Computed values

1. Al2WTi3 (P-3m1): EAM (force field) shear modulus (VRH average) 33.81 GPa, aggregate Young's modulus Y (VRH) 92.64 GPa, elastic stiffness c11 186.7 GPa, elastic stiffness c12 93.33 GPa, elastic stiffness c13 75.71 GPa, elastic stiffness c33 207.3 GPa
2. ScGeTe3 (P-31m): PET-OMat-S+D3(BJ) (machine-learned potential) shear modulus (VRH average) 18.33 GPa, aggregate Young's modulus Y (VRH) 45.09 GPa, elastic stiffness c11 78.47 GPa, elastic stiffness c12 16.34 GPa, elastic stiffness c13 11.47 GPa, elastic stiffness c33 34.68 GPa
3. V2SnSrO8 (P-3m1): DFT (PBEsol) shear modulus (VRH average) 23.31 GPa, aggregate Young's modulus Y (VRH) 63.43 GPa, polycrystalline Poisson's ratio ν (Hill average) 0.360, polycrystalline shear wave velocity 2.434 km s⁻¹, Debye temperature ΘD from the average sound velocity 328.4 K
4. Ga2In3P4As (Imm2): SevenNet-0 (machine-learned potential) shear modulus (VRH average) 26.69 GPa, aggregate Young's modulus Y (VRH) 69.71 GPa, polycrystalline Poisson's ratio ν (Hill average) 0.306, Vickers hardness predicted by an empirical model 4.030 GPa, aggregate compressional wave velocity VP 4.549 km s⁻¹, polycrystalline shear wave velocity 2.405 km s⁻¹
5. Al2Ga3P2Sb3 (R3m): SevenNet-0 (machine-learned potential) shear modulus (VRH average) 19.24 GPa, aggregate Young's modulus Y (VRH) 51.49 GPa, elastic stiffness c11 83.21 GPa, elastic stiffness c12 39.95 GPa, elastic stiffness c13 34.43 GPa, elastic stiffness c33 93.53 GPa
6. Hf2V2CN3 (Cmmm): PET-OMat-S (machine-learned potential) shear modulus (VRH average) 150.3 GPa, aggregate Young's modulus Y (VRH) 373.6 GPa, polycrystalline Poisson's ratio ν (Hill average) 0.243, aggregate compressional wave velocity VP 6.653 km s⁻¹, polycrystalline shear wave velocity 3.877 km s⁻¹, Debye temperature ΘD from the average sound velocity 582.0 K
7. In2Ga2BAs5 (I-4m2): GAM shear modulus (VRH average) 34.66 GPa, aggregate Young's modulus Y (VRH) 85.61 GPa, elastic stiffness c11 101.1 GPa, elastic stiffness c12 21.52 GPa, elastic stiffness c13 35.49 GPa, elastic stiffness c33 98.43 GPa
8. Cd4BrCl7 (Pm): PET-OMAD-S+D3(BJ) (machine-learned potential) shear modulus (VRH average) 11.86 GPa, aggregate Young's modulus Y (VRH) 30.72 GPa, largest normal-mode wavenumber at the simulation cell's Brillouin-zone center 239.2 cm^-1, alloy formation enthalpy from the R-3m parent compounds CdBr2 and CdCl2 1.563 meV per atom, polycrystalline Poisson's ratio ν (Hill average) 0.295
9. SiGeS2Se2 (P21): rVV10 shear modulus (VRH average) 7.98 GPa, aggregate Young's modulus Y (VRH) 20.80 GPa, largest normal-mode wavenumber at the simulation cell's Brillouin-zone center 504.4 cm^-1, alloy formation enthalpy from the P21/c parent compounds SiSSe and GeSSe -0.144 meV per atom, polycrystalline Poisson's ratio ν (Hill average) 0.303
10. Ta2AlScO8 (Imm2): MACE-MPA-0 (machine-learned potential) shear modulus (VRH average) 97.29 GPa, aggregate Young's modulus Y (VRH) 250.6 GPa, polycrystalline Poisson's ratio ν (Hill average) 0.288, aggregate compressional wave velocity VP 6.927 km s⁻¹, polycrystalline shear wave velocity 3.781 km s⁻¹, Debye temperature ΘD from the average sound velocity 557.4 K
11. PtBa2O4 (Cmmm): SevenNet-l3i5 (machine-learned potential) shear modulus (VRH average) 33.07 GPa, aggregate Young's modulus Y (VRH) 85.71 GPa, polycrystalline Poisson's ratio ν (Hill average) 0.296, aggregate compressional wave velocity VP 4.269 km s⁻¹, polycrystalline shear wave velocity 2.299 km s⁻¹, Debye temperature ΘD from the average sound velocity 280.4 K
12. Al3InSc2As6 (Pm): PET-OMat-S (machine-learned potential) shear modulus (VRH average) 34.79 GPa, aggregate Young's modulus Y (VRH) 90.25 GPa, polycrystalline Poisson's ratio ν (Hill average) 0.297, aggregate compressional wave velocity VP 4.907 km s⁻¹, polycrystalline shear wave velocity 2.637 km s⁻¹, Debye temperature ΘD from the average sound velocity 321.1 K